Calculated properties

Calculations on an isolated [111] wire in vacuum, 0.93 nm in diameter, of cubic Pt (Fm-3m) (31 atoms per unit cell, T = 300 K, transport along the wire axis) with PBEsol + non-self-consistent spin-orbit coupling (remark: not checked against measurements) yield a ballistic conductance for a Fermi level shift of -0.2 eV of 4.38 G₀, a ballistic conductance for a Fermi level shift of -0.1 eV of 5.18 G₀, a ballistic conductance for a Fermi level shift of +0.1 eV of 6.38 G₀ and a ballistic conductance for a Fermi level shift of +0.2 eV of 5.07 G₀.